First-principles data

Task: estimate the LC-ωPBE-D3(BJ)/SMD//B3LYP-D4 result for the aqueous cleavage of the Si-O bond of Si(CH3)3-OSiH3 (a cluster model of a low-k organosilicate) by HO2⁻ (keeping its O-O bond) (3 added explicit waters, c(etchant) = 1 mol/L, along the associative path) (remark: this method missed its lab check; the change with temperature is unreliable).
Answer: log10 of the per-bond transition state theory rate in s⁻¹ at 80 °C in 1 M etchant 1.3

Task: estimate the r2SCAN-D4/SMD//B3LYP-D4 result for the aqueous-phase hydrolysis of the Si-N linkage by H$_3$O⁺ in the Si(OH)$_3$-NHSi(CH$_3$)$_3$ cluster representing SiCN (3 added explicit waters, c(etchant) = 1 mol/L, along the associative path) (remark: this method missed its lab check; the change with temperature is unreliable; ωB97M-V's Si-N barriers are far below those from measured etch rates).
Answer: log10 of the per-bond transition state theory rate in s⁻¹ at 80 °C in 1 M etchant 6.6 and log10 of the per-bond transition state theory rate in s⁻¹ at 160 °C in 1 M etchant 5.7

Q: What does ωB97M-V/C-PCM//B3LYP-D4 give for the aqueous cleavage of the Si-Si bond of Si(SiH3)(OH)2-SiH3 (a cluster model of silicon) by HO2⁻ (keeping its O-O bond) (3 further explicit waters, etchant at 1 mol/L, associative path) (remark: this method missed its lab check; the change with temperature is unreliable)?
A: The log10 of the per-bond transition state theory rate in s⁻¹ at 80 °C in 1 M etchant is 8.7.

Q: What does LC-ωPBE-D3(BJ)/SMD//B3LYP-D4 give for the aqueous cleavage of the Si-O bond of SiH2(SiH3)-OH (a cluster model of silicon) by F⁻ (3 added explicit waters, c(etchant) = 1 mol/L, along the associative path) (remark: this method missed its lab check; the change with temperature is unreliable; rough, as its top isn't a saddle)?
A: The log10 of the per-bond transition state theory rate in s⁻¹ at 80 °C in 1 M etchant is -1.4.

Task: estimate the DLPNO-CCSD(T)/CBS//B3LYP-D4 plus ωB97M-V/SMD solvation result for the Si–C bond-breaking reaction between H2O and the organosilicate low-k model compound Si(CH$_3$)$_3$-CH$_3$ in the aqueous phase (3 further explicit waters, in pure water, dissociative path) (remark: this method missed its lab check; the change with temperature is unreliable).
Answer: log10 of the per-bond transition state theory rate in s⁻¹ at 80 °C in pure H2O -22.6 and log10 of the per-bond transition state theory rate in s⁻¹ at 160 °C in pure H2O -17.3

Q: What does PBE0-D3(BJ)/SMD//B3LYP-D4 give for the aqueous cleavage of the Si-C bond of Si(CH2SiH3)(OH)2-CH2SiH3 (a cluster model of SiC or SiCO) by water (helped by H2PO4⁻) (3 more waters included explicitly, 1 mol dm⁻³ etchant, proceeds dissociatively) (remark: this method missed its lab check; the change with temperature is unreliable)?
A: The log10 of the per-bond transition state theory rate in s⁻¹ at 80 °C in 1 M etchant is -9.7 and the log10 of the per-bond transition state theory rate in s⁻¹ at 160 °C in 1 M etchant is -7.4.

Q: What does ωB97M-V/C-PCM//B3LYP-D4 give for the aqueous cleavage of the Si-O bond of Si(OH)F2-OH by HF with H3O⁺ (3 further explicit waters, etchant at 1 mol/L, its parts already together, associative path) (remark: this method missed its lab check; the change with temperature is unreliable)?
A: The log₁₀(k$_{TST}$/s⁻¹) per bond (80 °C, [preassociated etchant] = 1 M) is 3.2.

Task: estimate the PBE0-D3(BJ)/SMD//B3LYP-D4 result for the aqueous reaction in which water, with the aid of NH$_3$, breaks the Si-F bond on post-halogen-etch silicon (modeled as the cluster Si(SiH$_3$)$_3$-F) (3 added explicit waters, c(etchant) = 1 mol/L, along the associative path) (remark: this method missed its lab check; the change with temperature is unreliable).
Answer: log10 of the per-bond transition state theory rate in s⁻¹ at 80 °C in 1 M etchant 6.0

Q: What does ωB97M-V/C-PCM//B3LYP-D4 give for the cleavage of the Nb–O bond by aqueous F⁻ in the NbO(OH)2-ONbO(OH)2 cluster model of Nb2O5 (3 added explicit waters, c(etchant) = 1 mol/L, via initial addition of the new group to the metal) (remark: this method missed its lab check; the change with temperature is unreliable; the metal has fewer neighbors than in many solids, so may react far more easily than its film; the metal may hold too few waters; ωB97M-V's barriers on metals are below measured ones; forms with a further bridge, which can be much lower, were left out)?
A: The log10 of the per-bond transition state theory rate in s⁻¹ at 80 °C in 1 M etchant is 2.9.

Q: What does ωB97M-V/C-PCM//B3LYP-D4 give for the Si etch reaction in which OH⁻(aq) accompanied by N(CH$_3$)$_4$⁺(aq) cleaves the Si-Si bond of the model cluster SiH(SiH$_3$)$_2$-SiH$_3$ (reactants plus 3 explicit H2O, preformed etchant complex conc. 1 M, associative mechanism) (remark: this method missed its lab check; the change with temperature is unreliable)?
A: The log₁₀(k$_{TST}$/s⁻¹) per bond (80 °C, [preassociated etchant] = 1 M) is 5.8.

Q: What does PBE0-D3(BJ)/SMD//B3LYP-D4 give for neutral Si–N hydrolysis of Si(NHSiH$_3$)(NH$_2$)$_2$-NH$_2$ (Si3N4 cluster model) in water (associative reaction in pure water with 3 more waters included explicitly) (remark: this method missed its lab check; the change with temperature is unreliable; ωB97M-V's Si-N barriers are far below those from measured etch rates)?
A: The log10 of the per-bond transition state theory rate in s⁻¹ at 80 °C in pure H2O is 0.8 and the log10 of the per-bond transition state theory rate in s⁻¹ at 160 °C in pure H2O is 1.5.

Q: What does DLPNO-CCSD(T)/CBS//B3LYP-D4 plus ωB97M-V/SMD solvation give for F⁻-induced Ge–Si bond scission in the SiGe model cluster GeH$_3$-SiH$_3$ in water (with 3 extra water molecules treated explicitly, 1 mol L⁻¹ etchant, direct pathway involving no adduct) (remark: this method missed its lab check; the change with temperature is unreliable; ωB97M-V's barriers for Ge and SiGe are far above those from measured etch rates)?
A: The log10 of the per-bond transition state theory rate in s⁻¹ at 80 °C in 1 M etchant is -15.4.

Q: What does LC-ωPBE-D3(BJ)/SMD//B3LYP-D4 give for hydrolysis of the B–N bond in the SiBN cluster model B(OH)$_2$-NHSiH$_3$ by H2O in aqueous solution (associative reaction in pure water with 3 more waters included explicitly) (remark: this method missed its lab check; the change with temperature is unreliable)?
A: The log10 of the per-bond transition state theory rate in s⁻¹ at 80 °C in pure H2O is 0.0 and the log10 of the per-bond transition state theory rate in s⁻¹ at 160 °C in pure H2O is 0.6.

Q: What does DLPNO-CCSD(T)/CBS//B3LYP-D4 plus ωB97M-V/SMD solvation give for the hydrolytic cleavage of the Si-Si bond of SiH$_2$(SiH$_3$)-SiH$_3$ in liquid water (cluster model for Si) (pure water, 3 explicit water molecules added, direct reaction, no adduct formed) (remark: this method missed its lab check; the change with temperature is unreliable)?
A: The log10 of the per-bond transition state theory rate in s⁻¹ at 80 °C in pure H2O is -10.7 and the log10 of the per-bond transition state theory rate in s⁻¹ at 160 °C in pure H2O is -7.7.

Task: estimate the r2SCAN-D4/SMD//B3LYP-D4 result for the aqueous oxidation of the Si-Si bond of Si(SiH3)(CH3)(OH)-SiH3 (a cluster model of silicon with carbon) by H2O2 (3 more waters included explicitly, 1 mol dm⁻³ etchant, oxidation proceeds stepwise) (remark: this method missed its lab check; the change with temperature is unreliable).
Answer: log10 of the per-bond transition state theory rate in s⁻¹ at 80 °C in 1 M etchant -2.0

Q: What does PBE0-D3(BJ)/SMD//B3LYP-D4 give for aqueous H$_2$O$_2$/H$_3$O⁺ oxidation of the Ge-Si bond in the SiGe model cluster Ge(SiH$_3$)(OH)$_2$-SiH$_3$ (multi-step oxidation pathway, 3 extra explicit waters, 1 mol L⁻¹ pre-associated etchant) (remark: this method missed its lab check; the change with temperature is unreliable; ωB97M-V's barriers for Ge and SiGe are far above those from measured etch rates)?
A: The log₁₀(k$_{TST}$/s⁻¹) per bond (80 °C, [preassociated etchant] = 1 M) is -1.1.

Q: What does r2SCAN-D4/SMD//B3LYP-D4 give for OH⁻-induced Si–Si bond breaking in SiH(OSiH$_3$)(SiH$_3$)–SiH$_3$ in water (cluster model for native silicon oxide) (3 added explicit waters, c(etchant) = 1 mol/L, along the associative path) (remark: this method missed its lab check; the change with temperature is unreliable; rough, as its top isn't a saddle)?
A: The log10 of the per-bond transition state theory rate in s⁻¹ at 80 °C in 1 M etchant is 6.7.

Q: What does PBE0-D3(BJ)/SMD//B3LYP-D4 give for Ge–H bond rupture by H2O attack on the Ge model cluster GeH(GeH$_3$)(OH)–H in liquid water (pure water, 3 explicit water molecules added, direct reaction, no adduct formed) (remark: this method missed its lab check; the change with temperature is unreliable; ωB97M-V's barriers for Ge and SiGe are far above those from measured etch rates)?
A: The log10 of the per-bond transition state theory rate in s⁻¹ at 80 °C in pure H2O is -10.7 and the log10 of the per-bond transition state theory rate in s⁻¹ at 160 °C in pure H2O is -7.9.

Task: estimate the PBE0-D3(BJ)/SMD//B3LYP-D4 result for the aqueous cleavage of the Si-C bond of SiF3-CH3 (a cluster model of a low-k organosilicate) by OH⁻ (6 further explicit waters, etchant at 1 mol/L, associative path) (remark: this method missed its lab check; the change with temperature is unreliable).
Answer: log10 of the per-bond transition state theory rate in s⁻¹ at 80 °C in 1 M etchant -7.2

Task: estimate the DLPNO-CCSD(T)/CBS//B3LYP-D4 plus ωB97M-V/SMD solvation result for the reaction of HF with SiHF$_2$–GeH$_3$ (model compound for SiGe) that cleaves the Si–Ge linkage in aqueous solution (3 added explicit waters, c(etchant) = 1 mol/L, along the associative path) (remark: this method missed its lab check; the change with temperature is unreliable; ωB97M-V's barriers for Ge and SiGe are far above those from measured etch rates).
Answer: log10 of the per-bond transition state theory rate in s⁻¹ at 80 °C in 1 M etchant 1.1

Task: estimate the r2SCAN-D4/SMD//B3LYP-D4 result for the reaction of HF with Ge(OH)$_3$–SnH$_3$ (model compound for GeSn) that cleaves the Ge–Sn linkage in aqueous solution (3 added explicit waters, c(etchant) = 1 mol/L, along the associative path) (remark: this method missed its lab check; the change with temperature is unreliable).
Answer: log10 of the per-bond transition state theory rate in s⁻¹ at 80 °C in 1 M etchant -6.1

Q: What does r2SCAN-D4/SMD//B3LYP-D4 give for the reaction of HF with GeH$_2$(SiH$_3$)–SiH$_3$ (model compound for SiGe) that cleaves the Ge–Si linkage in aqueous solution (with 3 extra water molecules treated explicitly, 1 mol L⁻¹ etchant, direct pathway involving no adduct) (remark: this method missed its lab check; the change with temperature is unreliable; ωB97M-V's barriers for Ge and SiGe are far above those from measured etch rates)?
A: The log10 of the per-bond transition state theory rate in s⁻¹ at 80 °C in 1 M etchant is -13.3.

Q: What does ωB97M-V/C-PCM//B3LYP-D4 give for the Si–C bond-breaking reaction between H2O and the organosilicate low-k model compound Si(OSiH$_3$)$_2$(OH)-CH$_3$ in the aqueous phase (associative reaction in pure water with 3 more waters included explicitly) (remark: this method missed its lab check; the change with temperature is unreliable)?
A: The log10 of the per-bond transition state theory rate in s⁻¹ at 80 °C in pure H2O is -20.1 and the log10 of the per-bond transition state theory rate in s⁻¹ at 160 °C in pure H2O is -15.8.

Q: What does LC-ωPBE-D3(BJ)/SMD//B3LYP-D4 give for the aqueous cleavage of the Si-Si bond of Si(SiH3)2(OH)-SiH3 (a cluster model of silicon) by water (helped by H3PO4) (3 further explicit waters, etchant at 1 mol/L, direct path with no adduct) (remark: this method missed its lab check; the change with temperature is unreliable)?
A: The log10 of the per-bond transition state theory rate in s⁻¹ at 80 °C in 1 M etchant is -8.9 and the log10 of the per-bond transition state theory rate in s⁻¹ at 160 °C in 1 M etchant is -6.9.